Computed values

triclinic Zn3Mg2S2O3 (P1)
functional: r2SCAN
shear sound speed (polycrystalline): 2.987 km/s
elastic Debye temperature θD: 407.2 K

orthorhombic Sr4SiGeO8 (F222)
functional: MACE-MPA-0 (machine-learned potential)
shear sound speed (polycrystalline): 2.819 km/s
elastic Debye temperature θD: 371.4 K

tetragonal Cu4Pt6WMo (I4/mmm)
functional: EAM (force field)
shear sound speed (polycrystalline): 1.698 km/s
elastic Debye temperature θD: 237.1 K

monoclinic GaInZn2MgO6 (Pm)
functional: MACE-MPA-0+D3(BJ) (machine-learned potential)
shear sound speed (polycrystalline): 2.818 km/s
elastic Debye temperature θD: 411.3 K